Computed values

Compound & Space group & System & Functional & Remark & Result \\
\hline
wurtzite AlN & P6$_{3}$mc & point defect P$_{\mathrm{Al}}$ & r2SCAN with HSE06 band edges & the host's gap may be too narrow & charge-state transition level (+2/0) referenced to the VBM 4.06 eV; charge-state transition level (+2/0) under the CBM 1.54 eV; charge-state transition level (0/−2) referenced to the VBM 4.77 eV; charge-state transition level (0/−2) under the CBM 0.82 eV \\
methylated amorphous SiO2 (a model of SiOCH), with 2.8 Si-CH3 and 1.4 OH per nm² & - & reaction O-H* + RuCp2 → O-Ru(C5H5)* + CpH (RuCp2 = bis(cyclopentadienyl)ruthenium), 1.45 nm² cell, gas at 10 Pa & transition-state theory on rev-vdW-DF2//r2SCAN+rVV10 & not checked against measurements; one patch of a glass that a learned potential made; the slab may have a lower form & E$_{a}$,des of the gaseous product at 250 °C (Arrhenius) 1.37 eV; base-10 logarithm of the product desorption rate constant in s⁻¹ at 250 °C 5.4 \\